Calculations on the removal of one surface atom as AgI(g) on I-covered Ag(111) at a coverage of 3.5 I atoms/nm², starting from the clean surface (cell area 0.86 nm²) with r2SCAN+rVV10 (remark: not checked against measurements; an upper bound) yield an E_removal (easiest site found, any ligands from the surface) of 3.93 eV.